Calculated properties

According to PBEsol ΔSCF on r²SCAN+rVV10 geometries, a C atom (in C6H18HfN3; bonded to 3 H and N; one of 6 alike) of the adsorbed product of the step N-H* + Hf(NMe2)4 → N-Hf(NMe2)3* + HNMe2 on aminated m-HfO₂(001) surface with bridging NH₂ and bridging OH coverages of 3.8 and 3.8 nm⁻², respectively (coverage 0.95 per nm²) (remark: not checked against measurements; the surface is metastable, as it has a lower form; the product may have lower forms) has a C 1s CLS referenced to C bonded to 3 H and N in free Hf(NMe2)4, average of 8 like atoms of -1.20 eV.

According to r²SCAN ΔSCF on r²SCAN+rVV10 geometries, a C atom (bonded to H and 2 C) of intact adsorbed acetylacetone (enol) on bare Si(111), with adatoms and rest atoms (2×2) (coverage 0.65 per nm²) (remark: not checked against measurements; the real surface's full reconstruction is left out; at best metastable, as a reacted form is lower) has a C 1s binding energy shift relative to C bonded to H and 2 C in gas-phase acetylacetone of -1.22 eV, an initial-state part of the C 1s shift (relative to C bonded to H and 2 C in gaseous Hacac) of 0.78 eV and a final-state (screening) part of the C 1s shift (relative to C bonded to H and 2 C in gaseous Hacac) of -2.00 eV.

According to PBEsol ΔSCF on r²SCAN+rVV10 geometries, a C atom (in a molecule with no bond to the surface; bonded to 3 H and S) of intact adsorbed MeSO3H on trimethylsilylated α-cristobalite SiO₂(101) (2.4 OSiMe3/nm², 2.4 OH/nm²) (coverage 0.61 per nm²) (remark: not checked against measurements; one of several forms of this termination) has a C 1s BE shift relative to C coordinated to 3 H and one S in methanesulfonic acid (MSA) vapor of -1.28 eV.

At the r²SCAN ΔSCF on r²SCAN+rVV10 geometries level, a C atom (bonded to H, O and 2 C; one of 4 alike) of intact adsorbed Ti(OiPr)4 on uncovered, distorted (100) face of TaN in its cubic phase (coverage 0.65 per nm²) (remark: not checked against measurements; the thin slab distorts; the surface is metastable, as it has a lower form; the slab is probably too thin, so it may be 0.4 eV off; the hole is probably overscreened in this small cell) shows a core-level C 1s binding-energy shift (relative to C bonded to H, O and 2 C in gaseous Ti(OiPr)4, after adding the adsorbate-free surface's work function) of -1.06 eV and a final-state (screening) part of the C 1s shift (relative to C bonded to H, O and 2 C in gaseous Ti(OiPr)4, after adding the adsorbate-free surface's work function) of -1.82 eV.

According to HSE06 ΔSCF on r²SCAN+rVV10 geometries, a C atom (bonded to 3 H and C; 2.1 Å above the adsorbate-free surface's top heavy atom; one of 2 alike) of intact adsorbed GaEt3 on bare monoclinic ZrO2(-111) (coverage 0.75 per nm²) (remark: not checked against measurements) has a C 1s BE shift from TEGa vapor (reference atom: C bonded to 3 H and C) of -1.16 eV.

According to PBEsol ΔSCF on r²SCAN geometries, Sc on Si's site next to interstitial H in 4H-SiC in P63mc (4H polytype, charge 0, on the Si site with 4 C at 1.88 to 1.89 Å, atom: C with 3 Si at 1.83 to 1.84 Å and 1 Sc at 2.11 Å, 2.1 Å from the defect) (remark: such values missed their lab check) has a C 1s binding energy shift with respect to the corresponding site in the pristine bulk of -0.87 eV and a C 1s core-level binding energy shift relative to the average over C sites in the perfect crystal of -0.89 eV.

According to r²SCAN ΔSCF on r²SCAN+rVV10 geometries, a C atom (in C2H5O; bonded to 2 H, O and C) of the adsorbed product of the step OH* + EtOH → OEt* + H2O on hydroxylated anatase TiO2(001), with 4.7 terminal OH per nm² (coverage 0.78 per nm²) (remark: not checked against measurements; the real surface's full reconstruction is left out; the product may have lower forms) has a C 1s XPS binding-energy shift from gaseous ethanol C bonded to 2 H, O and C of -0.64 eV, an initial-state part of the C 1s shift (relative to C bonded to 2 H, O and C in gaseous EtOH) of 0.98 eV and a final-state (screening) part of the C 1s shift (relative to C bonded to 2 H, O and C in gaseous EtOH) of -1.62 eV.

According to r²SCAN ΔSCF on r²SCAN+rVV10 geometries, a C atom (in C2H5S; bonded to 2 H, C and S) of reacted EtSH (split into C2H5S (on Zn) and H2O (with OH from the slab, with no bond to the surface)) on hydroxylated wurtzite ZnO(101̄0), with 3.0 terminal OH, 3.0 bridging OH and 3.0 H₂O per nm² of surface (coverage 0.75 per nm²) (remark: not checked against measurements; other products may be lower) has a C 1s CLS relative to C bonded to 2 H, C and S in gas-phase ethanethiol of -1.83 eV, an initial-state part of the C 1s shift (relative to C bonded to 2 H, C and S in gaseous EtSH) of -0.44 eV and a final-state (screening) part of the C 1s shift (relative to C bonded to 2 H, C and S in gaseous EtSH) of -1.39 eV.

At the PBEsol ΔSCF on r²SCAN+rVV10 geometries level, a C atom (bonded to 3 H and C; one of 3 alike) of intact adsorbed tBuCOOH on bare Mo(110) (coverage 0.89 per nm²) (remark: not checked against measurements) shows a core-level C 1s binding-energy shift (relative to C bonded to 3 H and C in gaseous tBuCOOH, a mean over 3 such atoms, after adding the adsorbate-free surface's work function) of -1.40 eV.

At the r²SCAN ΔSCF on r²SCAN+rVV10 geometries level, a C atom (in C10H29N5Ta; bonded to 3 H and N; C-N 1.51 Å; one of 2 alike) of reacted Ta(NMe2)5 (split into C8H23N4Ta (on N and Si), H (on N) and C2H6N (on Si)) on pristine β-Si₃N₄(0001) (coverage 0.67 per nm²) (remark: not checked against measurements; the surface is metastable, as it has a lower form; other products may be lower) shows a core-level C 1s binding-energy shift relative to C bonded to 3 H and N in gaseous Ta(NMe2)5 of -0.30 eV, an initial-state part of the C 1s shift (relative to C bonded to 3 H and N in gaseous Ta(NMe2)5) of 0.89 eV and a final-state (screening) part of the C 1s shift (relative to C bonded to 3 H and N in gaseous Ta(NMe2)5) of -1.19 eV.

At the r²SCAN ΔSCF on r²SCAN+rVV10 geometries level, a C atom (bonded to 3 H and C; one of 2 alike) of intact adsorbed iPrOH on Ru(0001), with a quarter layer of O in hcp hollows (2×2) (coverage 0.99 per nm²) (remark: not checked against measurements; the hole is probably overscreened in this small cell) shows a core-level C 1s binding-energy shift (relative to C bonded to 3 H and C in gaseous iPrOH, a mean over 2 such atoms, after adding the adsorbate-free surface's work function) of -0.33 eV and a final-state (screening) part of the C 1s shift (relative to C bonded to 3 H and C in gaseous iPrOH, a mean over 2 such atoms, after adding the adsorbate-free surface's work function) of -1.46 eV.

At the HSE06 ΔSCF on r²SCAN+rVV10 geometries level, a C atom (bonded to O and 2 C; one of 2 alike) of intact adsorbed hexafluoroacetylacetone (enol) on F-terminated amorphous Al₂O₃ (7.2 F nm⁻²) (coverage 0.90 per nm²) (remark: not checked against measurements; one small patch, and a learned potential made the glass; the surface is metastable, as it has a lower form; less sure, as electrons probably drifted into a level that the hole pulls down) shows a core-level C 1s binding-energy shift (relative to C bonded to O and 2 C in gaseous Hhfac, a mean over 2 such atoms) of 0.22 eV.